Calculated properties

Q: What does rigid-ion Morse (force field) give for TiGeSi2O8 (space group Immm)?
A: The Voigt–Reuss–Hill shear modulus is 132.5 GPa, the VRH-averaged elastic modulus E is 343.4 GPa, the frequency of the highest optical mode at Γ in the computed cell is 987.6 cm-1, the ν$_{VRH}$ is 0.296, the aggregate compressional wave velocity V$_P$ is 9.942 km/s and the transverse elastic wave velocity in the polycrystal is 5.353 km/s.

Q: What does PET-OMat-S (machine-learned potential) give for tetragonal Rh$_2$Cd$_3$AuZn$_6$ (space group I4mm)?
A: The Voigt–Reuss–Hill shear modulus is 20.80 GPa, the VRH-averaged elastic modulus E is 57.58 GPa, the frequency of the highest optical mode at Γ in the computed cell is 217.9 cm-1, the ν$_{VRH}$ is 0.384, the aggregate compressional wave velocity V$_P$ is 3.414 km/s and the transverse elastic wave velocity in the polycrystal is 1.481 km/s.

Task: estimate the PET-OMat-S+D3(BJ) (machine-learned potential) result for Al4Ga4P3As4Sb (space group Pm).
Answer: Voigt–Reuss–Hill shear modulus 40.00 GPa, VRH-averaged elastic modulus E 101.1 GPa, frequency of the highest optical mode at Γ in the computed cell 438.5 cm-1, E$_{mix}$ (ref. Ga$_8$P$_3$As$_4$Sb and Al$_8$P$_3$As$_4$Sb, both Pm) 1.381 meV per atom, ν$_{VRH}$ 0.263 and Vickers hardness (empirical model) 6.040 GPa

Q: What does PBE0-1/3 give for trigonal InSiO$_3$ (space group P$\bar{3}$1m)?
A: The Voigt–Reuss–Hill shear modulus is 63.43 GPa, the VRH-averaged elastic modulus E is 165.4 GPa, the C11 is 271.9 GPa, the C12 is 108.3 GPa, the C13 is 82.34 GPa and the C33 is 196.8 GPa.

Q: What does DFT-r2SCAN give for orthorhombic cadmium oxide (space group Cmc2$_1$)?
A: The Voigt–Reuss–Hill shear modulus is 15.58 GPa, the VRH-averaged elastic modulus E is 44.46 GPa, the frequency of the highest optical mode at Γ in the computed cell is 476.2 cm-1, the ν$_{VRH}$ is 0.427, the aggregate compressional wave velocity V$_P$ is 4.347 km/s and the transverse elastic wave velocity in the polycrystal is 1.551 km/s.

Q: What does PET-OMAD-S (machine-learned potential) give for CdGa4P4S (space group R3m)?
A: The Voigt–Reuss–Hill shear modulus is 38.97 GPa, the VRH-averaged elastic modulus E is 99.56 GPa, the C11 is 132.1 GPa, the C12 is 46.76 GPa, the C13 is 40.32 GPa and the C33 is 152.4 GPa.

Q: What does DFT-r2SCAN give for tetragonal FeGa$_2$Se$_4$ (space group I$\bar{4}$2m)?
A: The Voigt–Reuss–Hill shear modulus is 24.78 GPa, the VRH-averaged elastic modulus E is 62.51 GPa, the frequency of the highest optical mode at Γ in the computed cell is 290.3 cm-1, the max. atomic spin moment m$_s$ is 3.389 μ_B, the ν$_{VRH}$ is 0.261 and the aggregate compressional wave velocity V$_P$ is 3.919 km/s.

Q: What does DFT-PBEsol give for trigonal Na$_2$YScS$_4$ (space group P$\bar{3}$m1)?
A: The Voigt–Reuss–Hill shear modulus is 28.32 GPa, the VRH-averaged elastic modulus E is 71.89 GPa, the C11 is 111.1 GPa, the C12 is 31.65 GPa and the C13 is 24.67 GPa.

Task: estimate the PET-OMat-S (machine-learned potential) result for Fe2Co2Al (space group R-3m).
Answer: Voigt–Reuss–Hill shear modulus 85.53 GPa, VRH-averaged elastic modulus E 219.0 GPa, C11 321.7 GPa, C12 104.8 GPa, C13 77.76 GPa and C33 329.7 GPa

Q: What does MACE-MPA-0 (machine-learned potential) give for tetragonal CrPt$_5$ (space group P4/mmm)?
A: The Voigt–Reuss–Hill shear modulus is 70.18 GPa, the VRH-averaged elastic modulus E is 191.3 GPa, the C11 is 352.0 GPa, the C12 is 142.4 GPa, the C13 is 197.4 GPa and the C33 is 318.1 GPa.

Q: What does PET-MAD-S 1.6 (machine-learned potential) give for rhombohedral InB$_4$NSb$_4$ (space group R3m)?
A: The Voigt–Reuss–Hill shear modulus is 60.59 GPa, the VRH-averaged elastic modulus E is 150.4 GPa, the C11 is 202.8 GPa, the C12 is 51.46 GPa, the C13 is 35.87 GPa and the C33 is 220.5 GPa.

Q: What does EAM (force field) give for Ag3Cu2 (space group C2/m)?
A: The Voigt–Reuss–Hill shear modulus is 32.72 GPa, the VRH-averaged elastic modulus E is 89.87 GPa, the frequency of the highest optical mode at Γ in the computed cell is 182.7 cm-1, the ν$_{VRH}$ is 0.373, the aggregate compressional wave velocity V$_P$ is 4.080 km/s and the transverse elastic wave velocity in the polycrystal is 1.834 km/s.

Task: estimate the DFT (LDA) result for HfTeH2 (space group R3m).
Answer: Voigt–Reuss–Hill shear modulus 71.16 GPa, VRH-averaged elastic modulus E 174.7 GPa, C11 228.8 GPa, C12 55.35 GPa, C13 38.02 GPa and C33 241.5 GPa

Task: estimate the AM05 result for trigonal SrMoF$_6$ (space group P312).
Answer: Voigt–Reuss–Hill shear modulus 7.11 GPa, VRH-averaged elastic modulus E 19.79 GPa, C11 31.16 GPa, C12 24.45 GPa, C13 32.86 GPa and C33 64.64 GPa

Q: What does PET-OMat-S (machine-learned potential) give for tetragonal Pt$_2$CoAl$_3$ (space group P4/mmm)?
A: The Voigt–Reuss–Hill shear modulus is 47.35 GPa, the VRH-averaged elastic modulus E is 130.6 GPa, the C11 is 205.5 GPa, the C12 is 160.6 GPa, the C13 is 167.3 GPa and the C33 is 217.3 GPa.

Task: estimate the PET-OMat-S+D3(BJ) (machine-learned potential) result for tetragonal CsCaSb (space group P4/nmm).
Answer: Voigt–Reuss–Hill shear modulus 9.21 GPa, VRH-averaged elastic modulus E 23.73 GPa, C11 35.70 GPa, C12 8.32 GPa, C13 12.60 GPa and C33 30.03 GPa

Task: estimate the MACE-MPA-0+D3(BJ) (machine-learned potential) result for LuAlCl6 (space group C2).
Answer: Voigt–Reuss–Hill shear modulus 8.09 GPa, VRH-averaged elastic modulus E 20.54 GPa and ν$_{VRH}$ 0.270

Task: estimate the PET-OMat-S (machine-learned potential) result for cubic NbAgNi$_4$ (space group F$\bar{4}$3m).
Answer: Voigt–Reuss–Hill shear modulus 89.51 GPa, VRH-averaged elastic modulus E 231.7 GPa, C11 281.7 GPa, C12 140.4 GPa, C44 104.9 GPa and ν$_{VRH}$ 0.294

Task: estimate the SevenNet-l3i5 (machine-learned potential) result for tetragonal Cs$_2$AgCl (space group P4/mmm).
Answer: Voigt–Reuss–Hill shear modulus 5.93 GPa, VRH-averaged elastic modulus E 14.85 GPa, C11 24.92 GPa, C12 2.33 GPa, C13 2.40 GPa and C33 26.15 GPa

Q: What does SevenNet-0 (machine-learned potential) give for hexagonal BaRh$_3$Ga$_2$ (space group P6/mmm)?
A: The Voigt–Reuss–Hill shear modulus is 39.06 GPa, the VRH-averaged elastic modulus E is 104.1 GPa, the C11 is 138.6 GPa, the C12 is 65.61 GPa, the C13 is 95.43 GPa and the C33 is 166.6 GPa.

Task: estimate the PET-OMat-S (machine-learned potential) result for monoclinic ordered PbS$_{0.25}$Se$_{0.5}$Te$_{0.25}$ (space group P2/m).
Answer: Voigt–Reuss–Hill shear modulus 21.81 GPa, VRH-averaged elastic modulus E 56.24 GPa, ν$_{VRH}$ 0.289, aggregate compressional wave velocity V$_P$ 3.078 km/s, transverse elastic wave velocity in the polycrystal 1.676 km/s and elastic Debye temperature θ$_D$ 177.9 K

Task: estimate the PET-MAD-S 1.6 (machine-learned potential) result for monoclinic ordered Cd$_{0.75}$Hg$_{0.25}$S$_{0.75}$Te$_{0.25}$ (space group Cm).
Answer: Voigt–Reuss–Hill shear modulus 14.16 GPa, VRH-averaged elastic modulus E 38.86 GPa, frequency of the highest optical mode at Γ in the computed cell 278.2 cm-1, ν$_{VRH}$ 0.372, aggregate compressional wave velocity V$_P$ 3.494 km/s and transverse elastic wave velocity in the polycrystal 1.576 km/s

Task: estimate the DFT-PBEsol result for hexagonal Ta$_5$NbN$_6$ (space group P$\bar{6}$).
Answer: Voigt–Reuss–Hill shear modulus 193.8 GPa, VRH-averaged elastic modulus E 484.8 GPa, C11 552.7 GPa, C12 223.2 GPa, C13 167.9 GPa and C33 697.7 GPa

Q: What does PET-OMat-S (machine-learned potential) give for tetragonal MgGdPtGe$_2$ (space group I$\bar{4}$m2)?
A: The Voigt–Reuss–Hill shear modulus is 42.93 GPa, the VRH-averaged elastic modulus E is 111.2 GPa, the C11 is 139.0 GPa, the C12 is 55.40 GPa, the C13 is 69.56 GPa and the C33 is 149.2 GPa.

Q: What does PET-OMAD-S+D3(BJ) (machine-learned potential) give for KAg2InCl6 (space group R-3)?
A: The Voigt–Reuss–Hill shear modulus is 8.50 GPa, the VRH-averaged elastic modulus E is 22.32 GPa, the C11 is 35.08 GPa, the C12 is 19.01 GPa, the C13 is 10.34 GPa and the C33 is 31.32 GPa.

Task: estimate the PET-OMat-S+D3(BJ) (machine-learned potential) result for monoclinic Cd$_2$Sn$_2$NAs$_3$ (space group C2).
Answer: Voigt–Reuss–Hill shear modulus 24.26 GPa, VRH-averaged elastic modulus E 64.27 GPa, ν$_{VRH}$ 0.325, aggregate compressional wave velocity V$_P$ 3.962 km/s, transverse elastic wave velocity in the polycrystal 2.019 km/s and elastic Debye temperature θ$_D$ 232.1 K

Task: estimate the rigid-ion Morse (force field) result for hexagonal ordered Ba$_{0.875}$Ca$_{0.125}$O (space group P$\bar{6}$m2).
Answer: Voigt–Reuss–Hill shear modulus 25.79 GPa, VRH-averaged elastic modulus E 67.56 GPa, frequency of the highest optical mode at Γ in the computed cell 489.0 cm-1, ν$_{VRH}$ 0.310, aggregate compressional wave velocity V$_P$ 3.989 km/s and transverse elastic wave velocity in the polycrystal 2.095 km/s

Q: What does DFT-PBEsol give for tetragonal TiSiC$_2$ (space group P$\bar{4}$m2)?
A: The Voigt–Reuss–Hill shear modulus is 72.77 GPa, the VRH-averaged elastic modulus E is 193.9 GPa, the C11 is 367.7 GPa, the C12 is 59.29 GPa and the C13 is 143.8 GPa.

Task: estimate the MACE-MPA-0 (machine-learned potential) result for tetragonal La$_2$Hf$_2$O$_5$Se$_2$ (space group I4/mmm).
Answer: Voigt–Reuss–Hill shear modulus 49.27 GPa, VRH-averaged elastic modulus E 126.7 GPa, C11 197.1 GPa, C12 72.31 GPa, C13 60.67 GPa and C33 128.4 GPa

Task: estimate the MACE-MPA-0 (machine-learned potential) result for Na2K3Br5 (space group C2/m).
Answer: Voigt–Reuss–Hill shear modulus 8.18 GPa, VRH-averaged elastic modulus E 20.83 GPa, ν$_{VRH}$ 0.273, aggregate compressional wave velocity V$_P$ 3.073 km/s, transverse elastic wave velocity in the polycrystal 1.717 km/s and elastic Debye temperature θ$_D$ 176.2 K

Task: estimate the DFT-PBEsol result for monoclinic GeTi$_3$O$_8$ (space group P2/m).
Answer: Voigt–Reuss–Hill shear modulus 116.0 GPa, VRH-averaged elastic modulus E 297.3 GPa, ν$_{VRH}$ 0.281, aggregate compressional wave velocity V$_P$ 9.008 km/s and transverse elastic wave velocity in the polycrystal 4.969 km/s

Task: estimate the DFT-PBEsol result for monoclinic ordered Ta$_{0.5}$Nb$_{0.5}$As$_{0.25}$P$_{0.75}$ (space group Cm).
Answer: Voigt–Reuss–Hill shear modulus 115.8 GPa, VRH-averaged elastic modulus E 291.9 GPa, frequency of the highest optical mode at Γ in the computed cell 405.6 cm-1, E$_{mix}$ (ref. Nb$_4$AsP$_3$ and Ta$_4$AsP$_3$, both Cm) -0.765 meV per atom, ν$_{VRH}$ 0.261 and aggregate compressional wave velocity V$_P$ 6.186 km/s